DFT results

Q: What does r2SCAN+rVV10 give for the reaction Si-O + H2S → Si-SH + H-O of one molecule with one Si-O bond in organosilicate glass (SiCOH) with CH3/Si = 1 (Si₂₂C₂₂O₃₃H₆₆ model) (at one 1.64 Å bond picked for a low transition state, with the attacked Si bonded to 3 O and 1 C, and the leaving O to 2 Si at an angle of 127° to the bond) (remark: this method missed its lab check on reaction energies; the glass is a bond-switching model)?
A: The change in Gibbs free energy on reaction at 1 bar per gaseous species and 25 °C is 1.12 eV, the change in Gibbs free energy on reaction at 1 bar per gaseous species and 400 °C is 1.72 eV and the change in Gibbs free energy on reaction at 1 bar per gaseous species and 900 °C is 2.47 eV.

Q: What does ωB97X-D3(BJ) give for the reactant complex of the gas-phase protolysis Al(CH3CH(CH3)O)(CH3)2 + PH3 → Al(CH3)2(PH2) + CH3CH(CH3)OH (singlet)?
A: The H–O distance (bond formed in the reaction) is 3.31 Å and the Mayer bond order of the H–O bond formed in the reaction is 0.00.